{"compound": "ZnIn4As4Se", "space_group": "R3m", "method": "HSE06", "theoretical band gap [eV]": 0.51}
{"compound": "Cu₂Ni₃Ba", "space_group": "P6/mmm, hexagonal", "method": "rev-vdW-DF2", "theoretical band gap [eV]": 0.00}